Calculated properties

Q: What does r²SCAN give for Ta3W2B12 (space group No. 191)?
A: The shear modulus G is 237 GPa and the E is 564 GPa.

Task: estimate the r²SCAN result for Te9S (space group P3121).
Answer: shear modulus G 10 GPa and E 25 GPa

Q: What does r²SCAN give for CaV4O11 (space group No. 63)?
A: The shear modulus G is 20 GPa and the E is 50 GPa.

Q: What does r²SCAN+rVV10 give for BeGaAsTe (space group No. 156)?
A: The shear modulus G is 44 GPa and the E is 109 GPa.

Q: What does r²SCAN give for ordered WGe0.25Si1.75 (space group No. 99)?
A: The shear modulus G is 201 GPa and the E is 467 GPa.

Q: What does r²SCAN give for LiNb6Ir (space group No. 200)?
A: The shear modulus G is 73 GPa and the E is 193 GPa.

Q: What does r²SCAN give for TcGe (space group P213)?
A: The shear modulus G is 92 GPa and the E is 240 GPa.

Q: What does r²SCAN give for ScRu2Ge2 (space group No. 57)?
A: The shear modulus G is 83 GPa and the E is 215 GPa.